At the r2SCAN+rVV10 level, a wurtzite-structured AlN(0001) thin film with ruthenium (0001) top and bottom electrodes shorted together (8 cation planes thick, hcp Ru strained to fit the film, abrupt single-domain model, with 1 N added for each outermost cation at its top interface, polarized toward the top interface) (remark: not checked against measurements; includes any change in the interface's reconstruction) shows an uncorrected reaction energy for N uptake by the stoichiometric interface from N₂ at 0 K of -0.97 eV per N added.
At the PBEsol with a finer k-mesh on r2SCAN+rVV10 geometries level, (0001)-oriented wurtzite Al₀.₆₇Sc₀.₃₃N between shorted (110)-oriented molybdenum electrodes (8 cation planes thick, ordered alloy with zigzag chains of the rarer cation, bcc Mo strained to fit the film, abrupt single-domain model, with 1/3 N added for each outermost cation at its top interface, polarized toward the top interface) (remark: not checked against measurements; includes any change in the interface's reconstruction) shows an uncorrected reaction energy for N uptake by the stoichiometric interface from N₂ at 0 K of -1.99 eV per N added.